Simulation summary

r2SCAN meta-GGA gives Sc2Pd3Au4 (C2/m) a formation energy of -0.71 eV/atom.
r2SCAN+rVV10 gives the (010) surface of Sc2TiRu3Si3 (Amm2) (11.6 Å film) a surface energy of 2.55 J/m2.
DFT (PBEsol) predicts that Mg2CdS2Se (Cmc2_1) has a theoretical smallest direct gap of 2.281 eV.
DFT (PBEsol) predicts that the (10-11) VMo6 surface (R-3m) (7.5 Å film) has a surface energy of 3.52 J/m2.
SOGGA predicts that the (11-20) surface of YZnAsO (R-3m) (3.9 Å film) has an ionization potential of 4.64 eV.
DFT-LDA gives cubic Laves phase TiCo2 a density of states within about 0.4 eV of the Fermi level of 1.395 states/eV per atom.
DFT (PBEsol) predicts that Mg2CdHgTe2Se2 (P1) has a longitudinal speed of sound in a polycrystal of 3.406 km/s, a transverse speed of sound in a polycrystal of 1.602 km/s and an elastic Debye temperature of 172.0 K.
vdW-DF2 gives CrTiWN3 (P3m1) a density of states within about 0.4 eV of the Fermi level of 0.559 states/eV per atom.
SevenNet-0 (machine-learned potential) gives Hf3PtAl3Ge2 (P-62m) a bulk modulus of 113 GPa.
HISS gives Mo3Al2C (P4_132) a density of states within about 0.4 eV of the Fermi level of 0.448 states/eV per atom.
MACE-MPA-0 (machine-learned potential) predicts that V3Mn2ReCo3Pt3 (P-1) has a transverse speed of sound in a polycrystal of 3.044 km/s and an elastic Debye temperature of 426.4 K.
DFT (PBEsol) gives CaCr2B6 (Immm) a lattice constant a of 3.014 Å, a lattice constant b of 6.519 Å and a lattice constant c of 8.252 Å.
DFT (PBEsol) predicts that the (110) SrIn2I4 surface (C2/m) (13.3 Å film) has an electron affinity of 2.71 eV.
PET-OMat-S (machine-learned potential) gives Cd_Al in Sr3Al2As4 (C2/c) (1 in 8) a substitution energy of 1.02 eV.
HSE06 hybrid DFT predicts that V_Te× (site 2 of 2) in Bi3Te2Se (P-3m1) (36-atom cell) has a theoretical gap between filled and empty levels of 0.121 eV.
DFT (PBEsol) gives Fe_Ru in MnRuNiAl (F-43m) (1 in 8) a density of states within about 0.4 eV of the Fermi level of 0.709 states/eV per atom, a spin polarisation near the Fermi level of 56.47 %, a net spin moment of the cell of 31.8 μB and a largest spin moment on one atom of 2.991 μB.
HISS predicts that BaMgAl2Si (Imm2) has a density of states within about 0.4 eV of the Fermi level of 0.226 states/eV per atom.
DFT (PBEsol) gives Ba4PdRh7Cd4 (Cm) a formation energy of -0.12 eV/atom.
PBEsol+DMFT predicts that HfZr3Ti4Mn4Ru4 (P-43m) has a largest lasting moment of a d shell in the paramagnet of 0.541 μB, a largest instantaneous moment of a d shell of 1.962 μB and a mass enhancement of the quasiparticles of 1.380.
optB88-vdW gives a sheet of AsSe2 (C2/m) (3 layers) an electron effective mass of 0.24 m_e.
HSE06 hybrid DFT predicts that V_K× in K2Y4Cu4Se9 (C2/m) (38-atom cell) has a theoretical widest gap near the Fermi level of 1.674 eV and a theoretical gap between filled and empty levels of 0.000 eV.
DFT-LDA predicts that HfPtCuIn (F-43m) has a theoretical band gap of 0.00 eV.
rigid-ion Morse (force field) predicts that ZrSnGeSiO8 (Pm) has a highest zone-centre vibration of the computed cell of 954.7 cm⁻¹.
PET-OMAD-S (machine-learned potential) predicts that Cl_S in TiS (P-6m2) (1 in 27) has a substitution energy of 1.42 eV.
DFT (PBEsol) gives F_S (site 1 of 4) in Bi3InS6 (Cmc2_1) (1 in 24) (remark: doubtful) a substitution energy of -1.69 eV.
HISS gives RuAl12 (Im-3) a density of states within about 0.4 eV of the Fermi level of 0.216 states/eV per atom.
r2SCAN meta-GGA gives the (101) Pt2Ni3Al5 surface (P4/mmm) (11.6 Å film) a surface energy of 2.19 J/m2.
GAM predicts that the (110) AuAl8 surface (I4/mmm) (12.0 Å film) has a theoretical band gap of 0.00 eV.
HSE06 hybrid DFT gives KAlS2 (C2/c) a volume of 27.5 Å³/atom.
r2SCAN meta-GGA predicts that NaAuC2 (P4/mmm) has a volume of 18.1 Å³/atom.
r2SCAN meta-GGA predicts that Te_Sn× (next to 6 Se) in AgSn2TeSe3 (R-3m) (28-atom cell) has a mean outward shift of the defect site's first shell of neighbours of 0.011 Å and a largest shift of a host atom of 0.126 Å.
r2SCAN meta-GGA predicts that the (110) TiCo2Al3 surface (P4/mmm) (9.9 Å film) has a density of states within about 0.2 eV of the Fermi level of 0.760 states/eV per atom.